Computed values

Q: What does r2SCAN + spin-orbit coupling give for holes in IrSc3C4 in Immm, no. 71 (remark: The undoped crystal's own electrons and holes change the coefficient by 10 μV/K or more up to 10²¹ per cm³ at 300 K, up to 10²¹ at 600 K and up to 10²¹ at 900 K, and the second set's often at heavier doping and lower temperature too. Those values hang on the overlap, and on giving electrons and holes the same relaxation time. r2SCAN can close a real gap)?
A: The Seebeck coefficient at 900 K and a carrier concentration of 1e+18 cm⁻³ is 20 μV/K, the Seebeck coefficient at 900 K and a carrier concentration of 1e+19 cm⁻³ is 20 μV/K, the Seebeck coefficient at 900 K and a carrier concentration of 1e+20 cm⁻³ is 20 μV/K and the Seebeck coefficient at 900 K and a carrier concentration of 1e+21 cm⁻³ is 18 μV/K.

Task: estimate the HSE06 + spin-orbit coupling result for n-type conduction in MoSr3O6 in C2/m, no. 12.
Answer: Seebeck coefficient at 900 K and a carrier concentration of 1e+18 cm⁻³ -745 μV/K, Seebeck coefficient at 900 K and a carrier concentration of 1e+19 cm⁻³ -546 μV/K, Seebeck coefficient at 900 K and a carrier concentration of 1e+20 cm⁻³ -351 μV/K and Seebeck coefficient at 900 K and a carrier concentration of 1e+21 cm⁻³ -170 μV/K

Q: What does r2SCAN + spin-orbit coupling give for electrons in RhPSe in P213 (remark: The undoped crystal's own electrons and holes change the coefficient by 10 μV/K or more up to 10¹⁸ per cm³ at 900 K, and the second set's often at heavier doping and lower temperature too. Those values hang on the gap, and on giving electrons and holes the same relaxation time. r2SCAN usually makes a gap too narrow. HSE06 gives these bands a gap of 1.79 eV)?
A: The Seebeck coefficient at 900 K and a carrier concentration of 1e+18 cm⁻³ is -715 μV/K, the Seebeck coefficient at 900 K and a carrier concentration of 1e+19 cm⁻³ is -652 μV/K, the Seebeck coefficient at 900 K and a carrier concentration of 1e+20 cm⁻³ is -455 μV/K and the Seebeck coefficient at 900 K and a carrier concentration of 1e+21 cm⁻³ is -258 μV/K.

Task: estimate the r2SCAN + spin-orbit coupling result for holes in SnAgSbS4 in Imma, no. 74 (remark: The undoped crystal's own electrons and holes change the coefficient by 10 μV/K or more up to 10²⁰ per cm³ at 300 K, up to 10²⁰ at 600 K and up to 10²¹ at 900 K, and the second set's often at heavier doping and lower temperature too. Those values, of which some even have their sign reversed, hang on the gap, and on giving electrons and holes the same relaxation time. r2SCAN usually makes a gap too narrow. HSE06 gives these bands a gap of 0.43 eV).
Answer: Seebeck coefficient at 900 K and a carrier concentration of 1e+18 cm⁻³ -64 μV/K, Seebeck coefficient at 900 K and a carrier concentration of 1e+19 cm⁻³ -59 μV/K, Seebeck coefficient at 900 K and a carrier concentration of 1e+20 cm⁻³ 5 μV/K and Seebeck coefficient at 900 K and a carrier concentration of 1e+21 cm⁻³ 156 μV/K

Task: estimate the r2SCAN + spin-orbit coupling result for electrons in AgScCr2O8 in I-4m2 (remark: The undoped crystal's own electrons and holes change the coefficient by 10 μV/K or more up to 10¹⁹ per cm³ at 900 K, and the second set's often at heavier doping and lower temperature too. Those values hang on the gap, and on giving electrons and holes the same relaxation time. r2SCAN usually makes a gap too narrow. HSE06 gives these bands a gap of 1.73 eV).
Answer: Seebeck coefficient at 900 K and a carrier concentration of 1e+18 cm⁻³ -360 μV/K, Seebeck coefficient at 900 K and a carrier concentration of 1e+19 cm⁻³ -464 μV/K, Seebeck coefficient at 900 K and a carrier concentration of 1e+20 cm⁻³ -311 μV/K and Seebeck coefficient at 900 K and a carrier concentration of 1e+21 cm⁻³ -147 μV/K

Task: estimate the r2SCAN + spin-orbit coupling result for n-type conduction in andalusite (Al2SiO5).
Answer: Seebeck coefficient at 900 K and a carrier concentration of 1e+18 cm⁻³ -539 μV/K, Seebeck coefficient at 900 K and a carrier concentration of 1e+19 cm⁻³ -342 μV/K and Seebeck coefficient at 900 K and a carrier concentration of 1e+20 cm⁻³ -160 μV/K

Q: What does HSE06 + spin-orbit coupling give for electrons in Rb3(B12H12)Br in R-3m?
A: The Seebeck coefficient at 900 K and a carrier concentration of 1e+18 cm⁻³ is -528 μV/K, the Seebeck coefficient at 900 K and a carrier concentration of 1e+19 cm⁻³ is -332 μV/K and the Seebeck coefficient at 900 K and a carrier concentration of 1e+20 cm⁻³ is -152 μV/K.

Q: What does r2SCAN + spin-orbit coupling give for n-type conduction in As2S5 in Fdd2, no. 43?
A: The Seebeck coefficient at 900 K and a carrier concentration of 1e+18 cm⁻³ is -709 μV/K, the Seebeck coefficient at 900 K and a carrier concentration of 1e+19 cm⁻³ is -511 μV/K, the Seebeck coefficient at 900 K and a carrier concentration of 1e+20 cm⁻³ is -314 μV/K and the Seebeck coefficient at 900 K and a carrier concentration of 1e+21 cm⁻³ is -126 μV/K.